Computed values

Al<sub>2</sub>CS (space group P-4m2), under an applied pressure of 6 GPa
functional: QSGW
calculated minimum direct band gap: 2.930 eV